Calculated properties

Ba5RhAu2 in C2/c | r²SCAN | DOS at E_F with SOC: 0.69 per eV per atom
YSb4Te7 in P-3m1 | r2SCAN+rVV10 | DOS at E_F with SOC: 0.34 per eV per atom
PdCu2Au3In3 in P-62m | r²SCAN | DOS at E_F with SOC: 0.36 per eV per atom
Ir2ZrGa in I4/mmm | r²SCAN | DOS at E_F with SOC: 0.25 per eV per atom
RhTe2 in C2/m | r²SCAN | DOS at E_F with SOC: 0.21 per eV per atom
SrMgIr in Pnma | r²SCAN | DOS at E_F with SOC: 0.47 per eV per atom
SrPt2Sb2 in P2_1/m | r²SCAN | DOS at E_F with SOC: 0.46 per eV per atom
HfGe in Pnma | r²SCAN | DOS at E_F with SOC: 0.14 per eV per atom
Hf2NbPd9 in P4/mmm | r²SCAN | DOS at E_F with SOC: 0.40 per eV per atom
Sc4AuS2 in Cmcm | r²SCAN | DOS at E_F with SOC: 0.44 per eV per atom
NbIr4Al5 in P4/mmm | r²SCAN | DOS at E_F with SOC: 0.21 per eV per atom | SOC-corrected cohesive energy: 5.87 eV per atom
ZrNiAuAl in P-6m2 | r²SCAN | DOS at E_F with SOC: 0.52 per eV per atom
ScPd3Sn in Cmcm | r²SCAN | DOS at E_F with SOC: 0.43 per eV per atom
Sn2SbSe6 in C2/m | r2SCAN+rVV10 | DOS at E_F with SOC: 0.20 per eV per atom
WMoCo in Fddd | r²SCAN | DOS at E_F with SOC: 0.69 per eV per atom
HfCu2Au8 in C2/m | r²SCAN | DOS at E_F with SOC: 0.25 per eV per atom
LaNi6Sn6 in Immm | r²SCAN | DOS at E_F with SOC: 0.47 per eV per atom
Mg2PtZn in I-4m2 | r²SCAN | DOS at E_F with SOC: 0.24 per eV per atom | SOC-corrected cohesive energy: 3.04 eV per atom
Ir4Ga3Al in P4/mmm | r²SCAN | DOS at E_F with SOC: 0.24 per eV per atom
PdPt3Cu2 in Fddd | r²SCAN | DOS at E_F with SOC: 0.94 per eV per atom
Ti5TaRu4 in P4/mmm | r²SCAN | DOS at E_F with SOC: 0.48 per eV per atom | SOC-corrected cohesive energy: 6.18 eV per atom
Y2Ga3Sn3 in Pmmm | r²SCAN | DOS at E_F with SOC: 0.41 per eV per atom
PtZn5 in P-62m | r²SCAN | DOS at E_F with SOC: 0.24 per eV per atom | SOC-corrected cohesive energy: 2.37 eV per atom
Cs2AgI in Cmcm | r2SCAN+rVV10 | DOS at E_F with SOC: 0.11 per eV per atom